Within DFT-r2SCAN, CaPtGeSi (space group Cmcm) is found to have a ⟨q_Bader⟩(Ca) of 1.42 e, a ⟨q_Bader⟩(Pt) of -1.98 e, a ⟨q_Bader⟩(Ge) of -0.55 e and a ⟨q_Bader⟩(Si) of 1.10 e.
Ca₃Ni₆Sn₅ (space group Immm, #71) was studied in DFT-r2SCAN, where its interband contribution to ε_2 at 0.5 eV equals 75, its interband contribution to ε_2 at 0.75 eV equals 44, its interband contribution to ε_2 at 1 eV equals 28, its interband contribution to ε_2 at 1.25 eV equals 23, its interband contribution to ε_2 at 1.5 eV equals 17 and its interband contribution to ε_2 at 2 eV equals 13.
TiV₅(PO₄)₆ (space group P1, #1) was studied in DFT-HSE06, where its magnitude of the largest V magnetic moment within atomic spheres equals 2.26 μB.
Within DFT-r2SCAN, barium cerium(IV) phosphate (space group C2/c, #15) is found to have a V/N of 13.2 A^3/atom.
Sr₄Pd₅P₅ (space group Cmcm, #63) was studied in DFT-r2SCAN, where its shear modulus of elasticity equals 42.9 GPa, its Young's modulus (Y) equals 111 GPa, its Poisson's ratio (μ) equals 0.30, its mass density equals 6.07 g/cm^3, its bulk modulus of elasticity equals 88.5 GPa and its universal elastic anisotropy (A_U) equals 0.15.
Within DFT-HSE06, CuNiO₂ (space group C2/m, #12) is found to have a computed VBM–CBM gap of 3.02 eV. Experiment gives CuNiO2 (phase not stated) a band gap of 2.4 eV (sol-gel film on p-Si).
Within DFT-r2SCAN, Ta₄Nb₂Ga₃C₃ (space group C2/c, #15) is found to have an occupation n_5d per Ta atom of 3.9, a tantalum 5d band centre (filled states only, Fermi level at zero) of -3.63 eV, an occupation n_4d per Nb atom of 4.1, a niobium 4d band centre (filled states only, Fermi level at zero) of -3.43 eV, an occupation n_4s per Ga atom of 1.1 and a gallium 4s band centre (filled states only, Fermi level at zero) of -6.79 eV.
Co₄GaGe₃ (space group R3, #146) was studied in DFT-r2SCAN, where its net magnetization equals 0.38 μB per atom.
LuBiO3 (space group Pnma) was studied in DFT-r2SCAN, where its 11 component of the elastic stiffness tensor in Voigt notation equals 235 GPa, its 12 component of the elastic stiffness tensor in Voigt notation equals 85.3 GPa, its 13 component of the elastic stiffness tensor in Voigt notation equals 95.2 GPa, its 22 component of the elastic stiffness tensor in Voigt notation equals 208 GPa, its 23 component of the elastic stiffness tensor in Voigt notation equals 101 GPa and its 33 component of the elastic stiffness tensor in Voigt notation equals 224 GPa.
C₁₄H₁₄BrN (space group P1̄, #2) was studied in r²SCAN+rVV10, where its V/N equals 9.4 A^3/atom.
Within r²SCAN+rVV10 shifted to the HSE06 gap, Rb₃SrMg₂Cl₉ (space group P3̄m1, #164) is found to have a static refractive index n(0) of 1.65, a high-frequency relative permittivity of 2.72, an index of refraction at 589 nm of 1.67, a birefringence in the long-wavelength limit of 0.004, a 589 nm birefringence of 0.004 and an Abbe coefficient of 50.
CaSbO2I (space group Cmcm) was studied in DFT-r2SCAN, where its ⟨q_Bader⟩(Ca) equals 1.61 e, its ⟨q_Bader⟩(Sb) equals 1.87 e, its ⟨q_Bader⟩(O) equals -1.36 e and its ⟨q_Bader⟩(I) equals -0.75 e.
Cs₂NaBiBr₆ (space group P2₁/c, #14) was studied in r²SCAN+rVV10, where its formation enthalpy equals -1.56 eV atom⁻¹.
CmIr₂P₂ (space group P4/nmm, #129) was studied in DFT-r2SCAN, where its size of the spin moment μ_S per curium atom with spin-orbit interaction included equals 6.63 μB.
YIr₆Ge₃Si (space group P6̄m2, #187) was studied in DFT-r2SCAN, where its interband ε_2 averaged over 800–2500 nm equals 27.
Mg₃PtAu₂Ga₃ (space group P6̄2m, #189) was studied in DFT-r2SCAN (remark: metallic, and in good metals electrons carry most of the heat), where its Pugh ratio (K/G) equals 3.07, its longitudinal sound velocity v_L equals 3.80 km s⁻¹, its transverse sound velocity equals 1.81 km s⁻¹, its Debye velocity equals 2.04 km s⁻¹, its θ_D equals 234 K and its lower limit of lattice thermal conductivity equals 0.62 W/(m·K).
K₂Zn₂Si₈O₁₉ (space group C2, #5) was studied in DFT-r2SCAN, where its energy above the convex hull equals 0.0 meV/atom, its atomisation energy per atom equals 5.88 eV atom⁻¹ and its mass density equals 2.94 g/cm^3.
Within DFT-r2SCAN, Sc₇Pt₂S₂ (space group Imm2, #44) is found to have an electronic density of states at the Fermi level N(E_F) of 0.74 per eV per atom.
The 99Ru Mössbauer spectrum of Ru2Te3Se (space group Pm) was studied in r²SCAN+rVV10, where its mean IS (vs. metallic Ru) equals -0.51 mm/s.
Within r²SCAN shifted to the HSE06 gap, calcium orthovanadate (space group C2/m, #12) is found to have a threshold energy for direct absorption of 1 per micrometer of 5.27 eV, a computed energy difference ΔE (absorption onset minus band gap) of 0.18 eV, a threshold energy for direct absorption of 10 per micrometer of 5.45 eV, a direct optical absorption coefficient α at λ = 589 nm of 0.00 per μm and a maximum theoretical PV efficiency for a 0.5-micrometer-thick absorber (direct absorption only) of 0.0 %.
Within DFT-HSE06, Na₃LaSm₂Se₆ (space group C2/m, #12) (remark: 4f levels left out) is found to have a computed minimum direct band gap of 3.01 eV.
LaCo2Ga2B (space group P4/mmm) was studied in DFT-r2SCAN, where its V_zz at the La nucleus equals -8.70 ×10²¹ V/m², its electric field gradient asymmetry η at the lanthanum nucleus equals 0.00, its magnitude of the La quadrupole coupling constant equals 43.3 MHz, its highest ν_NQR(La) equals 9.29 MHz, its V_zz at the Co nucleus equals 2.76 ×10²¹ V/m² and its electric field gradient asymmetry η at the cobalt nucleus equals 1.
Within DFT-HSE06, AuInS2 (space group Ibam) is found to have a computed minimum direct band gap of 2.54 eV, a computed energy gap including spin-orbit interaction of 2.22 eV and a computed min. direct gap (incl. SOC) of 2.41 eV.
Within r²SCAN+U, half-doped LSMO (space group I4̄2m, #121) is found to have an interband contribution to ε_2 at 3 eV of 1.1 and an interband contribution to ε_2 at 5 eV of 5.8.